Calculated properties

AK13 gives MgCuAgI4 (magnesium copper silver iodide) [Aem2] an electron effective mass of 0.48 m₀.
HSE06 hybrid DFT gives Cd2SeTe5Zn4 [P3m1] a theoretical direct gap E_g,dir of 1.204 eV and a hole effective mass m_h* harmonically averaged over directions of 0.305 m₀.
AM05 predicts that Ba2CaOsO6 (barium calcium osmium oxide) [I4/m] (remark: not the ground state; doubtful: the smearing may have much effect on the result) has a net magnetization of 0.1 μ_B/atom.
GGA-PBEsol predicts that Ge5S7 [C2/m] (remark: doubtful) has a density of states within about 0.4 eV of the Fermi energy of 0.262 states/eV per atom.
r2SCAN+D3(BJ)-ATM predicts that Sc2CuGe3 [P-6m2] has a formation energy per atom of -0.5 eV per atom.
DSH gives AlS2 (aluminum sulfide) [P-1] a theoretical direct gap E_g,dir of 3.352 eV.
In the lab, CS2 (phase not stated) at ambient pressure shows a density of 1.5539 g/cm³ (157.5 K). HSE06+D3 gives CS2 [Pnma] (at 2 GPa) a unit cell dimension a of 8.300 angstrom, a b of 6.202 angstrom, a lattice parameter c of 5.373 angstrom, a ρ of 1.829 g/cc, a mean nearest-neighbour (NN) spacing of 1.539 angstrom and a min. S–1NN distance of 1.539 angstrom.
GGA-PBEsol gives the Mn-Fe-Co compound MnFe14Co [Cmmm] (-1% uniaxial strain along [100]) a theoretical electronic band gap of 0.0 eV.
r2SCAN meta-GGA predicts that La2Zr2S7 (lanthanum zirconium sulfide) [Fd-3m] has a formation energy per atom of -2.1 eV per atom.
r2SCAN meta-GGA predicts that TiNbPt3Al3 [Pmm2] has a formation energy per atom of -0.7 eV per atom.
WC gives a sheet of Ge2SeTe (+1.5% biaxial strain in its plane) a theoretical direct gap E_g,dir of 0.833 eV.
HSE06+D3(BJ) gives Nb3ReS6Se2 [Imm2] a theoretical electronic band gap of 0.0 eV.